First-principles data

tetragonal Os2TbSi2 (I4/mmm), 2p3/2 core orbital of silicon | DFT-HSE06 | BE relative to EF 98.61 eV
tetragonal In4Pd2Sc (P4/mmm), 2p core orbital of scandium, reference: scandium, in space group 194 | DFT-r2SCAN | BE relative to EF 398.53 eV | core-level binding energy shift 0.23 eV | core-level binding energy shift due to initial-state effects 0.28 eV | screening contribution to ΔEB -0.06 eV
NiSi (Pmmn), Ni 2p core level, reference: NiAl, in space group 221 | DFT-r2SCAN | BE relative to EF 853.60 eV | core-level binding energy shift 0.80 eV | core-level binding energy shift due to initial-state effects 0.75 eV | screening contribution to ΔEB 0.05 eV
MoPt2-type Pt2V, 4f core orbital of platinum, reference: platinum, in space group 225 | DFT-r2SCAN | BE relative to EF 71.67 eV | core-level binding energy shift 0.60 eV | core-level binding energy shift due to initial-state effects 0.17 eV | screening contribution to ΔEB 0.43 eV
ScPtZn (Cmcm), Pt 4f core level, reference: platinum, in space group 225 | DFT-r2SCAN | BE relative to EF 71.96 eV | core-level binding energy shift 0.89 eV | core-level binding energy shift due to initial-state effects 0.20 eV | screening contribution to ΔEB 0.69 eV
triclinic Ti4GeSi7 (P-1), 2p core orbital of titanium, reference: titanium, in space group 194 | DFT-r2SCAN | BE relative to EF 454.00 eV | core-level binding energy shift 0.20 eV | core-level binding energy shift due to initial-state effects 0.07 eV | screening contribution to ΔEB 0.13 eV
orthorhombic WP2, 4f7/2 core orbital of tungsten | DFT-HSE06 | BE relative to EF 31.22 eV
A15 V3Ge, 2p core orbital of vanadium, reference: vanadium, in space group 229 | DFT-r2SCAN | BE relative to EF 512.17 eV | core-level binding energy shift 0.07 eV | core-level binding energy shift due to initial-state effects 0.03 eV | screening contribution to ΔEB 0.04 eV
A15 AlNb3 (Pm-3n), 2p core orbital of aluminum, reference: aluminium, in space group 225 | DFT-r2SCAN | BE relative to EF 71.32 eV | core-level binding energy shift -1.38 eV | core-level binding energy shift due to initial-state effects -1.68 eV | screening contribution to ΔEB 0.29 eV
NbPt2 (Immm), Nb 3d core level, reference: niobium, in space group 229 | DFT-r2SCAN | BE relative to EF 203.55 eV | core-level binding energy shift 1.25 eV | core-level binding energy shift due to initial-state effects 1.28 eV | screening contribution to ΔEB -0.04 eV
orthorhombic MnCoSi (Pnma), Mn 2p core level, reference: ferromagnetic MnP, in space group 62 | DFT-r2SCAN | BE relative to EF 638.84 eV | core-level binding energy shift 0.14 eV | core-level binding energy shift due to initial-state effects -0.28 eV | screening contribution to ΔEB 0.43 eV
CaMn3V4O12 (C2/m), Mn 2p core level, reference: ferromagnetic MnP, in space group 62 | DFT-r2SCAN | BE relative to EF 639.82 eV | core-level binding energy shift 1.12 eV | core-level binding energy shift due to initial-state effects 0.56 eV | screening contribution to ΔEB 0.55 eV